DFT results

Calculations on monoclinic ZnLiNaSe₂(001) surface (C2/m, #12) (7.9 Å film) with PBEsol yield a γ_surf of 0.30 J m-2.
Calculations on monoclinic Sc₈C₂N₃(110) surface (C2/m, #12) (5.5 Å film) with HSE06 (remark: doubtful: it includes the strain energy of another functional's geometry) yield a γ_surf of 1.69 J m-2.
With CHGNet 0.3.0 (machine-learned potential), we obtain for orthorhombic Zr₃SiO(100) surface (Cmcm, #63) (5.2 Å film) a γ_surf of 1.09 J m-2.
With HSE06, we obtain for orthorhombic ordered LaGa₀.₅Al₂.₅(010) surface (Amm2, #38) (9.9 Å film) (remark: doubtful: it includes the strain energy of another functional's geometry) a γ_surf of 1.21 J m-2.
With HSE06, we obtain for tetragonal Zr₂N(001) surface (I4₁/amd, #141) (11.9 Å film) (remark: doubtful: it includes the strain energy of another functional's geometry) a γ_surf of 1.88 J m-2.
With PBEsol, we obtain for the (010) surface of MgPd6Ag5 (Cmmm) (18.0 Å film) a γ_surf of 1.47 J m-2.
Calculations on trigonal ordered CsYS₁.₅Te₀.₅(112̄0) surface (P3m1, #156) (8.3 Å film) with r2SCAN yield a γ_surf of 0.45 J m-2.
With LDA, we obtain for the (100) surface of BaNi2Si (Pmmn) (8.0 Å film) (remark: doubtful: it includes the strain energy of another functional's geometry) a γ_surf of 1.32 J m-2.